DFT results

According to LAK on r2SCAN geometries, substitutionally Sb-doped Zn2SnO4 (P4122) (12.5% of Zn sites, 3.1×10²¹ cm⁻³) (periodic neutral impurity centers of point group 2, first coordination shell of 4 O, pristine r2SCAN lattice vectors, non-SOC calculation) (remark: not checked against measurements; its carriers are neither clearly free nor bound) has a ⟨E⟩ of the Sb p level in the conduction band w.r.t. the valence band top of 5.34 eV, a bottom of the Sb p level in the conduction band (above the valence band edge) of 4.45 eV, a highest energy of the Sb p-derived level in the conduction band, above the VBM of 6.15 eV, a filling of the Sb p level in the conduction band of 0.0 % and a share on Sb of the Sb p level in the conduction band of 38 %.